{"formula": "ferroelectric orthorhombic zirconia", "case": "point defect Ti_Zr", "xc": "DD-RSH-CAM", "remark": "less sure for a partly filled d or f shell; the carriers may be the host's own; a charge may not be stable; this method missed its lab check", "transition level (+2/0) above Ev [eV]": 1.71, "transition level (+2/0) below Ec [eV]": 4.76}
{"formula": "an adatom of O on free-standing monolayer GeS (puckered)", "xc": "r2SCAN+rVV10 with spin–orbit coupling", "remark": "the same atoms are lower as another defect; one charge is never the lowest in HSE06 (negative U); such values missed their lab check", "donor level (+1/0) above Ev [eV]": -0.70, "donor level (+1/0) below Ec [eV]": 2.66, "Fermi-level position of the +1/0 charge-state transition, with the vacuum level as zero [eV]": -6.04, "acceptor level (0/-1) above Ev [eV]": 1.97, "acceptor level (0/-1) below Ec [eV]": -0.02, "Fermi-level position of the 0/-1 charge-state transition, with the vacuum level as zero [eV]": -3.36}
{"formula": "B1 magnesium oxide", "case": "point defect As_i", "xc": "r2SCAN with HSE06 band edges", "remark": "a lower state may be missing; the host's gap may be too narrow", "transition level (+1/-1) above Ev [eV]": 3.97, "transition level (+1/-1) below Ec [eV]": 2.56}
{"formula": "GeSi3", "sg": "#115", "case": "point defect Te_Ge, an ordered alloy", "xc": "r2SCAN with HSE06 band edges", "remark": "a charge may not be stable; this method missed its lab check", "double donor level (+2/+1) above Ev [eV]": 0.63, "double donor level (+2/+1) below Ec [eV]": 0.30}
{"formula": "alpha-quartz silica", "case": "point defect Se_O", "xc": "HSE", "remark": "a charge may not be stable; the carriers may be the host's own; the host's gap may be too narrow", "double donor level (+2/+1) above Ev [eV]": 0.15, "double donor level (+2/+1) below Ec [eV]": 7.67, "transition level (0/-2) above Ev [eV]": 7.66, "transition level (0/-2) below Ec [eV]": 0.17}
{"formula": "cubic Sc2O3", "sg": "Ia-3", "case": "Mo on Sc's site, on the 8a site with 6 O neighbours at a mean 2.12 Å", "xc": "HSE", "remark": "less sure for a partly filled d or f shell; the host's gap may be too narrow", "triple donor level (+3/+2) above Ev [eV]": 1.82, "triple donor level (+3/+2) below Ec [eV]": 3.89, "double donor level (+2/+1) above Ev [eV]": 2.54, "double donor level (+2/+1) below Ec [eV]": 3.18, "donor level (+1/0) above Ev [eV]": 3.21, "donor level (+1/0) below Ec [eV]": 2.50}
{"formula": "C", "sg": "Fd-3m", "case": "Be on C's site", "xc": "HSE", "remark": "the host's gap may be too narrow", "donor level (+1/0) above Ev [eV]": 0.44, "donor level (+1/0) below Ec [eV]": 4.86, "acceptor level (0/-1) above Ev [eV]": 0.94, "acceptor level (0/-1) below Ec [eV]": 4.36, "double acceptor level (-1/-2) above Ev [eV]": 2.15, "double acceptor level (-1/-2) below Ec [eV]": 3.15}
{"formula": "c-boron nitride", "case": "point defect Cl_i", "xc": "G₀W₀@r2SCAN + r2SCAN relaxation energies", "remark": "a lower state may be missing; not converged with the cell's size; the host's gap may be too narrow; not checked against measurements", "acceptor level (0/-1) above Ev [eV]": 4.83}